DFT results

## SiHI2* → SiI2* + H* on Si-terminated Mo3Si(110) with 11.8 Si/nm² preadsorbed, surface cell area 1.35 nm²
optB88-vdW//rev-vdW-DF2 results
remark: the same calculation in rev-vdW-DF2 missed its lab check on clean surfaces' barriers
activation barrier from the adsorbed reactant: 0.76 eV
energy of the transition state less that on the clean surface, both relative to the gas: 0.95 eV

## second intermediate in the aqueous oxidation of the Ge-Si bond of GeH(OH)2-SiH3 (a cluster model of SiGe) by H2O2 with HCl, 3 further explicit waters, etchant at 1 mol/L, its parts already together, multistep oxidation; at this point: with the bond broken and nothing in its place
B3LYP-D4/C-PCM results
Ge-Si distance (bond to the leaving group): 5.711 Å

## Ga vacancy near the interface between HfO2 and GaN(0001), 6.1 Å into the GaN from interface 1 (Ga-face (0001) GaN against HfO2), site bonded to 4 N
TASK results
remark: one site in one model; a metastable level in HSE06; the defect moves or rebonds away from this site; a broken-symmetry spin state; the same calculation in HSE06 missed its lab check
transition level above valence band of GaN (+2/+1): 0.08 eV

## conversion of adsorbed 1,5-cyclooctadiene into cyclo[CH2CH2CHCHCH2CHCHCH]* and H* on Ir(100), cod: 1,5-cyclooctadiene
RPBE//rev-vdW-DF2 results
activation barrier from the adsorbed reactant: 0.43 eV
energy of the transition state relative to the gas-phase reactant: -0.39 eV

## pristine (111) facet of Ni, ordered monolayer of the thiol C12H26S (R-SH → RS* + ½ H2, R = dodecyl), packing density 5.5 molecules/nm², 2 per supercell
rev-vdW-DF2 results
remark: this kind of calculation missed its lab check; such tilts were far too large; not fully relaxed
mean tilt of the tails from the surface normal: 22.5 degrees

## clean GaSb(110), reaction SbH3(g) → SbH2* + H* (dissociative adsorption; SbH2 goes to the Ga atom and H to the Sb atom) at two bonded surface atoms (bare Ga and bare Sb), 1.58 nm² cell
ωB97M-V//r²SCAN+rVV10 results
remark: not checked against measurements
adsorption energy before reaction (negative if bound): -0.68 eV
reaction energy (from the separated reactants to the product): -0.44 eV

## bilayer of GaSe-type GaInS2 (S-In-Ga-S from the bottom) on SnS2 with its upper layer shifted 5/6 of the cell's long diagonal from AbC CaaC stacking, bottom-to-top lettering, capital letters mark anions, one common strained lattice for all layers, AbC AbbA registry at 1/3
r²SCAN+rVV10 results
remark: not checked against measurements
energy relative to AbC AbbA stacking: 42.27 meV per unit cell
interlayer spacing between the facing atomic planes: 3.461 Å
electrostatic potential step (vacuum above minus below): 419.4 mV

## InGaZnO4 in the amorphous phase, O atom (bonded to 1 In and 3 Zn; 2.96 Å from the defect) at an O vacancy holding one H (charge -1; as H on metal; the missing O was bonded to 3 In; nearest metals In at 1.7 Å, In at 1.8 Å, In at 2.2 Å, Zn at 3.1 Å and In at 3.2 Å)
r²SCAN results
remark: such values missed their lab check; a learned potential made the glass; it may ionize in a larger cell; metals trap two of the electrons, and in HSE06 such forms are almost never as stable as charge +1
quadrupole coupling C_Q of ¹⁷O: 1.79 MHz
field-gradient asymmetry η: 0.61

## amorphous oxide with a metal composition of In:Ga:Zn = 1:3:2, Ga atom (bonded to 4 O; 3.87 Å from the defect) at interstitial H (charge +1; as a hydroxyl; nearest metals Zn at 2.3 Å, Ga at 2.3 Å, Zn at 2.8 Å, Ga at 2.9 Å and Ga at 3.0 Å)
LAK on r²SCAN geometries results
remark: such values missed their lab check; a learned potential made the glass; includes a lasting rearrangement of the glass
quadrupole coupling C_Q of ⁷¹Ga: -18.7 MHz

## monoclinic (P21/c) ZrO2 with Ba on 6.25% of the cation sites and Nb on 12.5% of the cation sites, stress-free, one quasi-random Zr26Nb4Ba2O64 cell
HSE06 on r²SCAN+rVV10 geometries results
remark: not checked against measurements
energy relative to the polar Pca21 phase: -70.3 meV per formula unit

## Bi on Cu's site in amorphous Cu50Ta50, mean over sites
r²SCAN results
remark: a learned potential made the glass
Bader charge of Bi: -0.49 e
Bader volume of Bi: 21.9 Å³
magnetic moment of Bi: 0 μB
distance from Bi to its nearest atom: 2.58 Å

## amorphous oxide with a metal composition of In:Ga:Zn = 1:2:1, O vacancy (charge +1)
LAK on r²SCAN geometries results
remark: not checked against measurements; a learned potential made the glass; such forms are almost never the stable ones; some sites may ionize in a larger cell; some sites aren't minima in HSE06
standard deviation of the whole ESR pattern from In, Ga and H hyperfine splittings (mean over 34 sites): 190.3 mT
standard deviation of the whole ESR pattern from In, Ga and H hyperfine splittings (lowest of 34 sites): 18.8 mT
standard deviation of the whole ESR pattern from In, Ga and H hyperfine splittings (highest of 34 sites): 740.3 mT
scatter (1σ) of the standard deviation of the whole ESR pattern from In, Ga and H hyperfine splittings (over 34 sites): 186.0 mT

## amorphous oxide with a metal composition of In:Ga:Zn = 3:2:1, O atom (bonded to 2 In and 2 Ga; 3.70 Å from the defect) at interstitial H (charge -1; as H on metal; nearest metals In at 1.8 Å, In at 1.9 Å, Zn at 3.0 Å, In at 3.2 Å and Ga at 3.2 Å)
LAK on r²SCAN geometries results
remark: such values missed their lab check; a learned potential made the glass; usually not the lowest form at this charge; includes a lasting rearrangement of the glass; the sign means little, as η is near 1
quadrupole coupling C_Q of ¹⁷O: 2.34 MHz

## baddeleyite (ZrO2), fluorine-nitrogen pair (F(O)–N(O)), charge -1, spin 1/2, on the O site with 4 Zr at a mean 2.21 Å and the O site with 3 Zr at a mean 2.09 Å, about C1 symmetry, nucleus: Zr with 7 O at 2.05 to 2.30 Å, 3.3 Å from the atom with the most spin
r²SCAN on HSE06 geometries results
remark: not checked against measurements
quadrupole coupling eQVzz/h of ⁹¹Zr: -21.2 MHz

## amorphous InZnO_x (In/Zn = 2/1), O atom (bonded to 2 In and 2 Zn; 3.74 Å from the defect) at interstitial H (charge -1; as a hydroxyl; nearest metals Zn at 2.3 Å, Zn at 2.4 Å, Zn at 2.7 Å, In at 2.7 Å and In at 3.0 Å)
LAK on r²SCAN geometries results
remark: such values missed their lab check; a learned potential made the glass; it may ionize in a larger cell; metals trap two of the electrons, and in HSE06 such forms are almost never as stable as charge +1
quadrupole coupling C_Q of ¹⁷O: -1.52 MHz

## pristine copper (110) substrate, Si atom (in SiH3; bonded to 3 H, and to 5 Cu of the surface) of the adsorbed product of the step SiH4 → SiH3* + H*, adsorption density 0.93 nm⁻²
r²SCAN ΔSCF on r²SCAN+rVV10 geometries results
remark: its lab check passed, but had no case like this; the product may have lower forms
core-level Si 2p3/2 binding energy (from the Fermi level, calibrated to one measured line): 100.03 eV